niggliite (PtSn), +3.6% shear strain between [11-20] and [1-100]
functional: DFT (r2SCAN)
average DOS within approximately ±0.2 eV of the Fermi level: 0.352 states/eV per atom
average band velocity magnitude at E<sub>F</sub>: 10.15 10⁵ m/s
E<sub>strained</sub> − E<sub>unstrained</sub>: 1.868 meV atom⁻¹
shear stress τ: 0.899 GPa

intermetallic Rh<sub>2</sub>Ir<sub>3</sub>Pt<sub>3</sub> (C222, no. 21)
functional: HISS
calculated energy band gap: 0.00 eV

Al6O (R-3m)
functional: DFT (PBEsol)
average volume per atom: 21.4 Å³ per atom

intermetallic TiCu<sub>5</sub>Au<sub>4</sub> (C2/m, no. 12)
functional: vdW-DF3-opt2
remark: doubtful: it includes the strain energy of another functional's geometry
E<sub>f</sub>: -0.12 eV per atom

intermetallic ScFeAl<sub>2</sub> (Cmcm, no. 63), spins ferromagnetic
functional: DFT (PBEsol)
average DOS within approximately ±0.4 eV of the Fermi level: 0.917 states/eV per atom
maximum local spin moment: 0.001 μB

intermetallic Ag<sub>2</sub>In<sub>5</sub> (C2/m, no. 12)
functional: hybrid DFT (HSE06)
E<sub>f</sub>: 0.01 eV per atom

Bi2O3 (P-421c), +1% uniaxial strain along [110]
functional: hybrid DFT (HSE06)
calculated energy band gap: 2.83 eV
measured: unstrained Bi2O3 (β, tetragonal, P-421c): band gap = 2.58 eV

intermetallic TiMnIrRu (F-43m, no. 216)
functional: DFT (PBEsol)
average DOS within approximately ±0.4 eV of the Fermi level: 0.688 states/eV per atom
DOS spin polarization near E<sub>F</sub>: 69.70 %
maximum local spin moment: 3.353 μB

sodium bismuth silver chloride (NaBiAg<sub>2</sub>Cl<sub>6</sub>) (R3, no. 146), at 6 GPa
functional: hybrid DFT (HSE06)
unit-cell parameter a: 6.934 Å
c-axis lattice parameter: 16.30 Å
theoretical density: 4.847 g/cm3
mean distance to the closest neighbouring atom: 2.552 Å
average Bi-site bond length (6 nearest neighbors): 2.667 Å

strontium hafnium selenide (Sr<sub>2</sub>HfSe<sub>4</sub>) (I4/mmm, no. 139), on the lattice of Ba2HfSe4
functional: DFT (PBEsol)
calculated smallest direct gap: 0.582 eV

intermetallic CoPtFe<sub>5</sub> (R3m, no. 160)
functional: DFT (r2SCAN)
net spin moment: 2.38 μB per atom

ZnFeO2 (Pmmm)
functional: AM05
average DOS within approximately ±0.4 eV of the Fermi level: 0.733 states/eV per atom
maximum local spin moment: 3.449 μB

lead cadmium selenide (Pb<sub>3</sub>CdSe<sub>4</sub>) (P4/mmm, no. 123), -1.5% uniaxial strain along [110]
functional: DFT (PBEsol)
average DOS within approximately ±0.2 eV of the Fermi level: 0.036 states/eV per atom
E<sub>strained</sub> − E<sub>unstrained</sub>: 2.760 meV atom⁻¹
uniaxial stress (+ tensile, − compressive): -2.112 GPa

Hg3BeS2Se2 (Cmm2)
functional: hybrid DFT (HSE06)
average volume per atom: 24.1 Å³ per atom

Al<sub>3</sub>B<sub>3</sub>Sb<sub>4</sub>As<sub>2</sub> (P3m1, no. 156)
functional: DFT-LDA
remark: doubtful: it includes the strain energy of another functional's geometry
E<sub>f</sub>: 0.23 eV per atom

In<sub>4</sub>Al<sub>3</sub>P<sub>5</sub>As<sub>2</sub> (R3m, no. 160)
functional: BLYP+D3
hole conductivity effective mass (directional harmonic mean): 0.263 m₀

Mg5BeS3Se3 (P3m1)
functional: SCAN
remark: doubtful: it includes the strain energy of another functional's geometry
E<sub>f</sub>: -1.44 eV per atom

intermetallic HfTa<sub>3</sub>Cr<sub>4</sub> (P4/mmm, no. 123)
functional: PET-OMat-S (machine-learned potential)
Voigt–Reuss–Hill shear modulus: 55.62 GPa
aggregate Young's modulus Y (VRH): 151.2 GPa
C11: 250.2 GPa
C12: 159.6 GPa
C13: 129.0 GPa
C33: 277.1 GPa

B<sub>4</sub>BiAsSb<sub>2</sub> (Amm2, no. 38)
functional: RPA@r2SCAN
E<sub>f</sub>: 0.32 eV per atom

sodium lithium iridium hydride (NaLi<sub>2</sub>IrH<sub>6</sub>) (P-3m1, no. 164)
functional: DFT (r2SCAN)
E<sub>f</sub>: -0.49 eV per atom

Si<sub>2</sub>H<sub>8</sub>NO<sub>2</sub>P (P2<sub>1</sub>/c, no. 14)
functional: DFT-LDA
calculated energy band gap: 3.06 eV

calcium zinc arsenide (CaZnAs) (C2/m, no. 12)
functional: PBEsol+D3
hole conductivity effective mass (directional harmonic mean): 0.727 m₀
Voigt–Reuss–Hill shear modulus: 28.44 GPa
aggregate Young's modulus Y (VRH): 74.35 GPa
Poisson's ratio (Voigt–Reuss–Hill average): 0.307
aggregate compressional wave velocity V<sub>P</sub>: 4.675 km/s

lanthanum copper oxide (La<sub>4</sub>CuO<sub>7</sub>) (C2/m, no. 12), +1.6% uniaxial strain along [100]
functional: DFT (r2SCAN)
longest center-to-vertex distance in the O coordination polyhedron: 2.547 Å
mean transverse normal strain: -0.608 %

cubic PbTiO<sub>3</sub> (Pm-3m, no. 221)
functional: DFT (PBEsol)
hole conductivity effective mass (directional harmonic mean): 0.414 m₀
median energy of optical transitions: 5.056 eV

Zr<sub>4</sub>B<sub>3</sub>C (Pm-3m, no. 221)
functional: DFT (PBEsol)
average DOS within approximately ±0.2 eV of the Fermi level: 0.476 states/eV per atom
Voigt–Reuss–Hill shear modulus: 107.8 GPa
aggregate Young's modulus Y (VRH): 270.6 GPa
C11: 405.5 GPa
C12: 73.20 GPa
C44: 80.16 GPa

TiO2(B) (C2/m), +1% uniaxial strain along [100], other dimensions held
functional: DFT (r2SCAN)
remark: doubtful
hole conductivity effective mass (directional harmonic mean): 3.914 m₀
measured: unstrained TiO2 (anatase, I41/amd): hole mass = 0.8 m_e

Cd2CrAl3O8 (R-3m)
functional: hybrid DFT (HSE06)
maximum local spin moment: 2.904 μB

Mn<sub>4</sub>GaC<sub>2</sub>As (P-6m2, no. 187)
functional: mTASK
reflectance (589 nm): 58.09 %
refractive index at a wavelength of 589 nm: 2.446
optical extinction coefficient at a wavelength of 589 nm: 3.386
refractive index at a wavelength of 193 nm: 1.833
optical extinction coefficient at a wavelength of 193 nm: 2.443

C2H4N2Te2 (P21/c)
functional: DFT (r2SCAN)
remark: doubtful: it includes the strain energy of another functional's geometry
E<sub>f</sub>: 0.23 eV per atom

intermetallic Fe<sub>5</sub>Co (P2/m, no. 10)
functional: rMS-RPBEl
average DOS within approximately ±0.2 eV of the Fermi level: 0.655 states/eV per atom
DOS spin polarization near E<sub>F</sub>: 25.84 %
maximum local spin moment: 2.476 μB

Sb2Si3S9 (P63/m), -2% biaxial strain in the (0001) plane
functional: r2SCAN+D3(BJ)
unit-cell parameter a: 8.241 Å
c-axis lattice parameter: 11.90 Å
theoretical density: 2.924 g/cm3
mean distance to the closest neighbouring atom: 2.164 Å
minimum first-shell distance around Sb: 2.481 Å
longest center-to-vertex distance in the Sb coordination polyhedron: 2.481 Å

hafnium iron copper phosphide (Hf<sub>4</sub>FeCuP<sub>2</sub>) (Pm, no. 6), +3% uniaxial strain along [001], other dimensions held
functional: PBEsol+DMFT
calculated energy band gap: 0.00 eV